DFT (PBEsol) gives monoclinic (P21/c) ZrO2 with Gd on 6.25% of the cation sites and compensating vacancies on 1.56% of the O sites (clamped to the polar phase's (001) plane at -1% biaxial strain, in its own lowest orientation, one quasi-random Zr30Gd2O63 cell) (remark: not checked against measurements; 4f levels left out) a computed band gap (counting any defect levels) of 3.7 eV. HSE06 on r2SCAN+rVV10 geometries gives a 4-layer stack of GaS in AbbA BccB AbbA BccB stacking (stacking written from the bottom layer up, anion sites capitalized) (remark: not checked against measurements) a computed band gap of 2.6 eV. r2SCAN+rVV10 predicts that tetragonal (P42/nmc) ZrO2 with Ce on 6.25% of the cation sites (clamped to the polar phase's (001) plane at +2% biaxial strain, in its own lowest orientation, one quasi-random Zr30Ce2O64 cell) (remark: not checked against measurements; the tetragonal cell is distorted, and is tetragonal only on average) has a computed band gap (counting any defect levels) of 2.6 eV. HSE06 hybrid DFT predicts that t-ZrO2 (space group P42/nmc) with uncompensated vacancies on 3.12% of the O sublattice (unstrained Zr32O62 supercell) (remark: not checked against measurements) has a computed band gap (counting any defect levels) of 1.9 eV. r2SCAN meta-GGA gives the monoclinic P21/c phase of Hf0.5Zr0.5O2 with 4.69% uncompensated vacancies on the O sublattice (stress-free, Hf16Zr16O61 SQS supercell, one configuration) (remark: not checked against measurements) a computed band gap (counting any defect levels) of 1.1 eV. r2SCAN+rVV10 gives anatase TiO2 with 1 Be for Ti and 2 F for O in 16 formula units (lowest arrangement found, stress-free, space group P1) (remark: not checked against measurements) a computed band gap of 2.5 eV. r2SCAN+rVV10 gives B-substituted wurtzite AlN (4.17% cation-site substitution) ((0001) growth plane, 0% biaxial strain, disorder represented by a single quasi-random Al46B2N48 supercell) (remark: the same calculation in HSE06 missed its lab check) a computed band gap (counting any defect levels) of 4.9 eV. r2SCAN+rVV10 predicts that tetragonal (P42/nmc) Hf0.5Zr0.5O2 with Ce on 12.5% of the cation sites (clamped to the polar phase's (001) plane at 0% biaxial strain, in its own lowest orientation, one quasi-random Hf14Zr14Ce4O64 cell) (remark: not checked against measurements) has a computed band gap (counting any defect levels) of 2.6 eV. HSE06 hybrid DFT predicts that m-phase HfO2 (P21/c) containing lanthanum at 12.5% and tungsten at 6.25% of all cations (stress-free, Hf26La4W2O64 SQS supercell, one configuration) (remark: not checked against measurements; the monoclinic phase is strongly distorted) has a computed band gap (counting any defect levels) of 4.3 eV. HSE06 on r2SCAN+rVV10 geometries predicts that Hf0.5Zr0.5O2 in the tetragonal P42/nmc structure with Mg replacing 6.25% of the cations, charge-balanced by vacancies on 3.12% of the O sites (film constrained in plane to the (111) net of the polar phase, biaxially strained by 0%, own lowest-energy orientation, alloy modeled by one Hf15Zr15Mg2O62 SQS) (remark: not checked against measurements; the tetragonal cell is distorted, and is tetragonal only on average) has a computed band gap (counting any defect levels) of 5.8 eV. HSE06 on r2SCAN+rVV10 geometries gives ZB GaN containing 12.5% magnesium and 12.5% silicon (cation basis) (stress-free, Ga36Mg6Si6N48 SQS supercell, one configuration) (remark: this method missed its lab check) a computed band gap (counting any defect levels) of 3.2 eV. HSE06 on r2SCAN+rVV10 geometries predicts that tetragonal (P42/nmc) HfO2 with La on 6.25% of the cation sites and Ta on 6.25% of the cation sites (stress-free, one quasi-random Hf28La2Ta2O64 cell) (remark: not checked against measurements; the tetragonal cell is distorted, and is tetragonal only on average) has a computed band gap (counting any defect levels) of 5.5 eV. HSE06 hybrid DFT predicts that monoclinic (P21/c) Hf0.5Zr0.5O2 with Er on 12.5% of the cation sites and compensating vacancies on 3.12% of the O sites (stress-free, one quasi-random Hf14Zr14Er4O62 cell) (remark: not checked against measurements; 4f levels left out) has a computed band gap (counting any defect levels) of 5.2 eV. HSE06 on r2SCAN+rVV10 geometries gives polar o-HfO2 with 3.12% of the cations replaced by Ba and 1.56% of the O sites left vacant as compensation ((111) film, -3% biaxial strain, one Hf31BaO63 SQS, lowest-barrier unconstrained switching path found, 32 f.u.) a computed band gap (at the transition state) of 5.5 eV. DFT-LDA gives ZB AlN containing 8.33% boron and 8.33% lutetium (cation basis) (stress-free, Al40B4Lu4N48 SQS supercell, one configuration) (remark: the same calculation in HSE06 missed its lab check) a computed band gap (counting any defect levels) of 2.8 eV. HSE06 hybrid DFT predicts that AlN (wurtzite), Sc content 41.7% of all cation sites, adjacent basal planes filled in turn by Sc (unstrained Al28Sc20N48 supercell) (remark: this method missed its lab check) has a computed band gap (counting any defect levels) of 4.6 eV. DD-PBE0 on r2SCAN+rVV10 geometries gives YAP (AlO3Y) a computed band gap of 8.0 eV. r2SCAN+rVV10 gives P21/c HfO2 with 6.25% of the cations replaced by B, charge-balanced by O vacancies at 1.56% site concentration (stress-free, Hf30B2O63 SQS supercell, one configuration) (remark: not checked against measurements) a computed band gap (counting any defect levels) of 4.5 eV. HSE06 hybrid DFT gives P42/nmc-phase HfO2 whose cation sites are 6.25% La and whose anion sites are 3.12% F (stress-free, Hf30La2O62F2 SQS supercell, one configuration) (remark: not checked against measurements; the tetragonal cell is distorted, and is tetragonal only on average) a computed band gap (counting any defect levels) of 6.2 eV. HSE06 on r2SCAN+rVV10 geometries gives TiO2 (anatase, 8 f.u. cell, 5 Sn in place of Ti) (single SQS, zero stress, space group P2) (remark: not checked against measurements) a computed band gap of 4.7 eV. HSE06 hybrid DFT predicts that Li-In co-doped wurtzite ZnO with 16.7% Li and 16.7% In on the cation sites (stress-free, Zn32Li8In8O48 SQS supercell, one configuration) (remark: this method missed its lab check) has a computed band gap (counting any defect levels) of 1.9 eV. DFT-LDA predicts that P21/c ZrO2 with 6.25% of the cations replaced by In, charge-balanced by O vacancies at 1.56% site concentration (film constrained in plane to the (001) net of the polar phase, biaxially strained by -2%, own lowest-energy orientation, alloy modeled by one Zr30In2O63 SQS) (remark: not checked against measurements) has a computed band gap (counting any defect levels) of 3.4 eV. r2SCAN+rVV10 gives layered hexagonal (held flat) Ga0.75Sc0.25N with Lu on 4.17% of the cation sites (stress-free, one quasi-random Ga34Sc12Lu2N48 cell) (remark: the same calculation in HSE06 missed its lab check) a computed band gap (counting any defect levels) of 1.9 eV. DFT (PBEsol) predicts that Pca2₁ Hf0.5Zr0.5O2 with 6.25% V on cation sites and 3.12% N on anion sites (stress-free, Hf15Zr15V2O62N2 SQS supercell, one configuration) (remark: not checked against measurements) has a computed band gap (counting any defect levels) of 2.0 eV.